Simulation summary

crystal, space group, case, functional, remark, result
amorphous InGaZnO4 (cooled at 270 K/ps), -, "11 O atoms (those within 4 Å of the defect) at an O vacancy (charge 0; the missing O was bonded to 1 In, 1 Ga and 2 Zn; nearest metals Zn at 1.7 Å, Zn at 1.7 Å, Ga at 1.7 Å, In at 2.4 Å and In at 3.4 Å)", DFT-r2SCAN, not checked against measurements; a learned potential made the glass; includes a lasting rearrangement of the glass, "mean O 1s ΔBE (initial state, same atoms, defective minus defect-free) -0.25 eV"
an O vacancy with added F near the interface of amorphous Al2O3 on amorphous InGaZnO4, -, 1.6 Å into the amorphous InGaZnO4 from interface 2, HISS, one site in one model; includes a wider rearrangement of the stack; a lower structure may be missing; not checked against measurements, "passivation energy with respect to molecular F2 for E_F at midgap of amorphous InGaZnO4 (exothermic < 0) -3.03 eV; energy of reaction for passivation from HF with 1/2 H2 given off, Fermi energy at midgap of amorphous InGaZnO4 (negative = exothermic) 0.01 eV"
"the aqueous conversion of [Zr(C2H5O7P2)(OH)(H2O)4] (dodecahedral, singlet, ligand bound by 3 phosphoryl O, protonated at alcohol O and phosphoryl O) to [Zr(C2H5O7P2)(OH)(H2O)3] (pentagonal bipyramidal, singlet, ligand bound by 3 phosphoryl O, protonated at alcohol O and phosphoryl O)", -, "balanced by liquid water; ligand, in any protonation state: 1-hydroxyethane-1,1-diphosphonate", LC-ωPBE-D3(BJ)/SMD//B3LYP-D4 with no outer waters, not checked against measurements, standard free energy change ΔG° at 25 °C -8.7 kJ mol⁻¹
dissociation of adsorbed HCOOH into adsorbed CHOH and O on Ru(0001) at an EtCp precoverage of 1.9 nm⁻², -, 1.59 nm² cell, harmonic transition-state theory on r²SCAN+rVV10//rev-vdW-DF2, the same calculation in rev-vdW-DF2 missed its lab check on clean surfaces' barriers; any barrier to entering the layer is left out, "log10 of the probability of reaction per impinging gas molecule at 300 °C, provided the layer does not block it -2.8"
"loss of one H atom from adsorbed H2O to the surface, forming OH* and H*, on Si-terminated Mo3Si(110)", -, -, RPBE//rev-vdW-DF2, -, forward activation barrier from the adsorbed reactant 0.97 eV; E_TS relative to the gas-phase reactant 0.77 eV
gas-phase dissociative electron attachment e⁻ + ZrF(NMe2)2 → ZrF(NMe2) + NMe2⁻, -, -, PBE0-D3(BJ)//ωB97X-D3(BJ), not checked against measurements; a ground state's spin is unsure, minimum energy thermochemically required for the reaction at 0 K 3.54 eV
gaseous tetraethoxohafnium (Hf(OEt)4), -, "C atom (bonded to 2 H, O and C; one of 4 alike), isolated molecule", HSE06 ΔSCF on r²SCAN+rVV10 geometries, "its lab check passed, but lacked some of these elements", "C 1s BE (vs. E_vac, one-point calibration to experiment) 291.86 eV; C 1s binding energy shift relative to C bonded to 4 H in gas-phase CH4 1.02 eV"
SeH⁺ + Cl + 2e⁻ channel in electron ionization of gaseous SeHCl, -, -, B2GP-PLYP-D3(BJ)//ωB97X-D3(BJ), not checked against measurements, minimum energy thermochemically required for the reaction at 0 K 12.13 eV
Al7 In1 N8, #8, "Ta substitutional on Al, an ordered alloy, on the 4b site with 4 N neighbours at a mean 1.90 Å", G0W0@r²SCAN + r²SCAN relaxation energies, "spin-orbit coupling matters here, and is left out; less sure for a partly filled d or f shell; the host's gap may be too narrow; not converged with the cell's size; not checked against measurements", charge-state transition level (2+/+) referenced to the VBM 3.38 eV
amorphous oxide of Ga and Zn in the atomic ratio 5:1, -, "O atom (bonded to 2 Ga and 1 Zn; 3.02 Å from the defect) at an O vacancy (charge 0; the missing O was bonded to 2 Ga and 2 Zn; nearest metals Ga at 1.5 Å, Ga at 1.7 Å, Zn at 2.5 Å, Zn at 2.6 Å and Ga at 3.3 Å)", DFT-r2SCAN, not checked against measurements; a learned potential made the glass; with the core hole its sign may differ, initial-state O 1s core-level binding energy shift relative to the O average in the defect-free film 0.27 eV; initial-state ΔBE(O 1s) vs. the same atom without the defect 0.07 eV
*H2O → *OH + *H on Ir(111) predosed with oxygen to 5.8 atoms nm⁻², -, 1.03 nm² cell, RPBE//rev-vdW-DF2, not checked against measurements, "reaction energy relative to isolated adsorbed species, without coadsorbate interactions 0.53 eV"
gas-phase dissociative ionization e⁻ + InCl2(NMe2) → InCl2 + NMe2⁺ + 2 e⁻, -, -, PBE0-D3(BJ)//ωB97X-D3(BJ), "not checked against measurements; a ground state's spin is unsure; the ion is taken intact, though it has a lower isomer", minimum energy thermochemically required for the reaction at 0 K 10.89 eV
bare Cu(111), -, "HfI4 adsorbed on a full inhibitor layer of acetic acid (bound by AcOH → C2H3O2* + ½ H2; 6.7 per nm²), less one molecule per cell,, 1.48 nm² cell", optB88-vdW//r²SCAN+rVV10, not checked against measurements, "adsorption energy for molecular (undissociated) adsorption, negative if favorable -0.84 eV"
monoclinic zirconia, #14, "Fe substitutional on Zr, charge +1, spin 5/2, about C1 symmetry, nucleus: O with 1 Fe at 1.96 Å and 3 Zr at 2.19 to 2.56 Å, 1.96 Å from the atom with the most spin", DFT-HSE06, -, ¹⁷O HFC principal value A_ii (lowest in magnitude) -0.72 MHz; oxygen-17 hyperfine interaction tensor eigenvalue with the middle absolute value -5.49 MHz; largest-magnitude principal value of the ¹⁷O hyperfine tensor -6.31 MHz; A_iso^core(¹⁷O) 0.62 MHz
amorphous In-Zn oxide (In:Zn = 5:1), -, "O atom (bonded to 3 In; 3.51 Å from the defect) at an O vacancy (charge +2; the missing O was bonded to 4 In; nearest metals In at 2.3 Å, In at 2.5 Å, In at 2.6 Å, In at 2.7 Å and Zn at 3.2 Å)", LAK on r²SCAN geometries, such values missed their lab check; a learned potential made the glass, ¹⁷O C_Q 5.72 MHz
the gas-phase dissociation Fe(CO)2(NO) → Fe(CO)2 + NO, -, -, B2GP-PLYP-D3(BJ)//ωB97X-D3(BJ), not checked against measurements; the double hybrid and the other functionals disagree; spin-contaminated, bond cleavage energy at 0 K 1.02 eV